Calculated properties

| crystal | system | theory | remark | result |
|---|---|---|---|---|
| CH2F2 adsorbed on bare NiAl(110) | coverage 1.08 per nm², intact | r²SCAN+rVV10 | - | shortest adsorbate-surface F(ads)···Al(surf) contact (non-bonded) 3.10 Å; largest change in carbon-fluorine bond length on adsorption 0.005 Å; largest change in carbon-hydrogen bond length on adsorption 0.002 Å |
| adsorbed CF4 on amorphous Al2O3 at an OH coverage of 7.2 groups per nm² | non-dissociative adsorption, θ = 0.90 nm⁻² | r²SCAN+rVV10 | one small patch, and a learned potential made the glass; the surface is metastable, as it has a lower form; a bond of the surface opens | shortest adsorbate-surface F(ads)···Al(surf) contact (non-bonded) 3.19 Å; largest change in carbon-fluorine bond length on adsorption 0.014 Å |